Computed values

LiPr2(CN2)2F3 (C2/c) | the study of doping limits (r2SCAN+rVV10, against HSE06's band edges) | CBM energy minus n-type Fermi-level pinning energy 1.08 eV
Na3AlTe3 (P21/c) | the study of doping limits (r2SCAN+rVV10, against HSE06's band edges) | CBM energy minus n-type Fermi-level pinning energy 0.66 eV | p-type pinning level E_pin − E_VBM 0.61 eV | larger of the doping-limit offsets E_C − E_lim(n) and E_lim(p) − E_V 0.66 eV
Mg4GeSi (R-3m) | the study of doping limits (r2SCAN, against HSE06's band edges) | CBM energy minus n-type Fermi-level pinning energy -0.61 eV | p-type pinning level E_pin − E_VBM -0.40 eV
ordered In0.5Al0.5N (Pna21) | the study of doping limits (r2SCAN, against HSE06's band edges) | CBM energy minus n-type Fermi-level pinning energy -1.32 eV | p-type pinning level E_pin − E_VBM 0.28 eV | larger of the doping-limit offsets E_C − E_lim(n) and E_lim(p) − E_V 0.28 eV
Na8ZrO6 (R-3) | the study of doping limits (r2SCAN, against HSE06's band edges) | CBM energy minus n-type Fermi-level pinning energy 0.82 eV | p-type pinning level E_pin − E_VBM 0.45 eV
Ga2SiTe (I-42d) | the study of doping limits (r2SCAN, against HSE06's band edges) | CBM energy minus n-type Fermi-level pinning energy 0.49 eV | p-type pinning level E_pin − E_VBM 0.07 eV
Na3AlSe3 (P21/c) | the study of doping limits (r2SCAN+rVV10, against HSE06's band edges) | CBM energy minus n-type Fermi-level pinning energy 0.45 eV | p-type pinning level E_pin − E_VBM 0.45 eV | larger of the doping-limit offsets E_C − E_lim(n) and E_lim(p) − E_V 0.45 eV
ZnBe2S3 (Fdd2) | the study of doping limits (r2SCAN+rVV10, against HSE06's band edges) | CBM energy minus n-type Fermi-level pinning energy 0.66 eV | p-type pinning level E_pin − E_VBM -0.32 eV
Cs2TiS3 (Cmcm) | the study of doping limits (r2SCAN, against HSE06's band edges) | CBM energy minus n-type Fermi-level pinning energy -0.41 eV
BaSr2O3 (P-3m1) | the study of doping limits (r2SCAN, against HSE06's band edges) | CBM energy minus n-type Fermi-level pinning energy -0.11 eV | p-type pinning level E_pin − E_VBM 0.45 eV
monoclinic Ca2Nb2O7 | the study of doping limits (r2SCAN, against HSE06's band edges) | CBM energy minus n-type Fermi-level pinning energy 0.14 eV | p-type pinning level E_pin − E_VBM 1.68 eV
Mg2Sn3O8 (P63mc) | the study of doping limits (r2SCAN, against HSE06's band edges) | CBM energy minus n-type Fermi-level pinning energy -0.27 eV | p-type pinning level E_pin − E_VBM 2.08 eV
ottemannite Sn2S3 | the study of doping limits (r2SCAN+rVV10, against HSE06's band edges) | CBM energy minus n-type Fermi-level pinning energy -0.08 eV | p-type pinning level E_pin − E_VBM -0.07 eV | larger of the doping-limit offsets E_C − E_lim(n) and E_lim(p) − E_V -0.07 eV
AgCu2PS4 (Pmn21) | the study of doping limits (r2SCAN, against HSE06's band edges) | CBM energy minus n-type Fermi-level pinning energy 1.47 eV | larger of the doping-limit offsets E_C − E_lim(n) and E_lim(p) − E_V 1.47 eV
CuGa3As2Te2 (P-4m2) | the study of doping limits (r2SCAN, against HSE06's band edges) | CBM energy minus n-type Fermi-level pinning energy 0.24 eV | p-type pinning level E_pin − E_VBM -0.38 eV | doping limit (lesser of n-type and p-type) -0.38 eV
Y3AlO6 (Cmc21) | the study of doping limits (r2SCAN, against HSE06's band edges) | CBM energy minus n-type Fermi-level pinning energy 0.51 eV | p-type pinning level E_pin − E_VBM 0.90 eV